r²SCAN run on orthorhombic MgAgPdZn in Pmmm (remark: doubtful: the cell and its end members may not have kept one structure) finished: energy relative to the composition-weighted average of MgAg2Zn and MgPd2Zn in their P4/mmm forms = 20.72 meV/atom